MACE-MPA-0+D3(BJ) (machine-learned potential) gives a Hg_Ag center in CsKAgScCl6 (F-43m) (1 out of 4) a substitution energy of 0.72 eV.

MACE-MPA-0 (machine-learned potential) gives a Sc_La center in Ba2LaNbO6 (C2/m) (1 out of 4) a substitution energy of -0.44 eV.

r2SCAN+rVV10 gives an Al_C center in monoclinic sodium carbonate (1 out of 8) (remark: doubtful: it includes the strain energy of another functional's geometry) a substitution energy of 1.41 eV.

PET-MAD-S 1.6+D3(BJ) (machine-learned potential) gives an As_S center in Cu2H2OS (Pm) (1 in every 4, with +0.8% equibiaxial strain parallel to (001) in the ordered crystal's frame) (remark: doubtful: it relaxed to a cell whose proportions differ from the given one's by over 8%) a substitution energy of 1.04 eV.

PET-OMAD-S+D3(BJ) (machine-learned potential) gives a Cl_S center in ordered CdS0.5Se0.5 (R-3m) (1 out of 7) a substitution energy of -0.51 eV.

PBEsol gives a Ga_Sn center (site 2 of 2) in HgZn2Sn3P6 (P-4m2) (1 out of 6) (remark: doubtful: it includes the strain energy of another functional's geometry) a substitution energy of -0.04 eV.

PET-OMAD-S (machine-learned potential) gives a Sc_Nb center (site 4 of 4) in ordered NbSe1.75Te0.25 (P3m1) (1 out of 12) (remark: doubtful: it includes the strain energy of another functional's geometry) a substitution energy of -0.61 eV.

r2SCAN gives P substituting for B in TiB (Pnma) (1 in 16) a substitution energy of -0.63 eV.